GGA-PBEsol gives InMgLi [Pmma, orthorhombic] (wavelength: 250, thickness: 10) a plasma energy (minimum over polarisation directions) of 4.61 eV and a second-largest principal plasma energy ħω_p as a fraction of the largest of 0.60. r²SCAN predicts that Al8CuPt3 [I4/mmm, tetragonal] has a plasma energy (minimum over polarisation directions) of 7.12 eV, a solar absorptance α_s (flat surface) of 19 %, a negative of the ratio of the real to the imaginary part of the permittivity at 532 nm of 2.71, a reflectance at 532 nm of 80 %, a daylight transmittance at a film thickness of 10 nm of 57 % and a polarised reflectance contrast ΔR at 532 nm of 0 points. r²SCAN+rVV10 gives Bi2BaLi2 [P4/nmm, tetragonal] a plasma energy (minimum over polarisation directions) of 0.87 eV and a solar absorptance α_s (flat surface) of 49 %. r²SCAN gives hexagonal ReB2 a plasma energy (minimum over polarisation directions) of 4.59 eV and a negative of the ratio of the real to the imaginary part of the permittivity at 633 nm of 0.00. GGA-PBEsol gives Pt2MgLi3Ge2 [R3m, rhombohedral] (wavelength: 633, thickness: 10) a plasma energy (minimum over polarisation directions) of 6.70 eV, a width of the transparency window above the lowest plasmon of 0.00 eV, a reflectance at 633 nm of 79 %, a negative of the ratio of the real to the imaginary part of the permittivity at 633 nm of 2.54, a CIELAB lightness of 75 and a CIELAB red–green component of 25. r²SCAN+rVV10 predicts that Hg3SbO2F6 [R-3m] has a plasma energy (minimum over polarisation directions) of 1.56 eV, a solar absorptance α_s (flat surface) of 71 %, a negative of the ratio of the real to the imaginary part of the permittivity at 633 nm of 0.00 and a reflectance at 633 nm of 4 %. r²SCAN gives Au3Rb4 [I-43d, cubic] a plasma energy (minimum over polarisation directions) of 1.80 eV, a solar absorptance α_s (flat surface) of 76 %, a negative of the ratio of the real to the imaginary part of the permittivity at 633 nm of 0.00, a reflectance at 633 nm of 3 %, a daylight transmittance at a film thickness of 10 nm of 91 % and a polarised reflectance contrast ΔR at 633 nm of 0 points. r²SCAN predicts that SnNaS2 [R-3m, rhombohedral] has a plasma energy (minimum over polarisation directions) of 2.03 eV, a solar absorptance α_s (flat surface) of 70 %, a negative of the ratio of the real to the imaginary part of the permittivity at 633 nm of 0.00, a reflectance at 633 nm of 20 %, a daylight transmittance at a film thickness of 10 nm of 78 % and a polarised reflectance contrast ΔR at 633 nm of 3 points.